First-principles data

[r²SCAN] YZnGe (space group P63/mmc), (10-14) surface: E_surf = 1.19 J/m2
[r²SCAN] LaNi3In6 (space group Pmmn), (131) surface, no spin: E_surf = 1.04 J/m2